Within DFT (PBE), ordered Al0.5In0.5N [P-4m2] is found to have a mass per unit volume of 5.365 g cm⁻³, a mean NN distance of 1.993 Å, a lattice parameter along the a axis of 3.323 Å, a lattice parameter c of 4.759 Å and a mean distance between the aluminum site and the 4 closest atoms of 1.936 Å.
Within DFT (r2SCAN), CdGe2N4Sn [Cm] is found to have a mass per unit volume of 6.578 g cm⁻³, a mean NN distance of 1.932 Å, a lattice parameter along the a axis of 8.872 Å, a b lattice parameter of 5.688 Å, a lattice parameter c of 5.174 Å and a conventional unit-cell parameter β of 123.3 °.
Within DFT (PBE), CaPbTe2 [P4/mmm] is found to have a mass per unit volume of 6.093 g cm⁻³, a mean NN distance of 3.243 Å, a lattice parameter along the a axis of 4.594 Å, a lattice parameter c of 6.487 Å and a mean distance between the tellurium site and the 6 closest atoms of 3.247 Å.
Within DFT (r2SCAN), PbZn3Se2Te2 [Pm] is found to have a mass per unit volume of 5.872 g cm⁻³, a mean NN distance of 2.582 Å, a lattice parameter along the a axis of 5.999 Å, a b lattice parameter of 4.207 Å, a lattice parameter c of 9.190 Å and a conventional unit-cell parameter β of 95.31 °.
Within DFT (PBEsol), L12 Fe3Pt [Pm-3m] (under biaxial strain of +2.4% in the (001) plane) is found to have a mass per unit volume of 11.92 g cm⁻³, a mean NN distance of 2.589 Å, a minimum first-shell distance around Fe of 2.589 Å, a longest center-to-vertex distance in the Fe coordination polyhedron of 2.670 Å and a (001) out-of-plane strain of -3.888 %.
ReS2Se2Ta [P-6m2] was studied in PBE+D3(BJ), where its mass per unit volume equals 8.471 g cm⁻³, its mean NN distance equals 2.489 Å, its lattice parameter along the a axis equals 3.329 Å, its lattice parameter c equals 12.04 Å and its mean distance between the rhenium site and the 6 closest atoms equals 2.403 Å.
Within DFT (PBEsol), layered perovskite Sr2RuO4 [I4/mmm] is found to have a mass per unit volume of 6.048 g cm⁻³, a mean NN distance of 2.102 Å, a lattice parameter along the a axis of 3.833 Å, a lattice parameter c of 12.72 Å and a mean distance between the ruthenium site and the 6 closest atoms of 1.966 Å. Experimentally, it has a density of 5.911 g/cm³ (K2NiF4 type) and a = 3.87, c = 12.74 Å (K2NiF4 type).
LiMgPdCd [F-43m] was studied in DFT (PBE), where its mass per unit volume equals 6.032 g cm⁻³, its mean NN distance equals 2.817 Å, its lattice parameter along the a axis equals 6.506 Å and its mean distance between the cadmium site and the 8 closest atoms equals 2.817 Å.